Simulation summary

Formula & Case & Theory & Remark & log10 θ$_{eq}$ of the intact molecule at 250 °C, neglecting reactions \\
\hline
amorphous SiO$_{2}$ with a methylated surface, used as a model of SiOCH, having 2.8 Si-CH$_{3}$ and 1.4 OH per square nanometer & (1,3-cyclohexadiene)(p-cymene)ruthenium adsorbed on a full inhibitor layer of (dimethylamino)trimethylsilane (bound by SiMe3(NMe2) + H* → SiC3H9* + C2H7N; 0.7 per nm²), 1.45 nm² cell, gas at 10 Pa & transition-state theory on rev-vdW-DF2//r2SCAN+rVV10 & not checked against measurements; one patch of a glass that a learned potential made; the slab may have a lower form; with estimated vibrations & -8.9 \\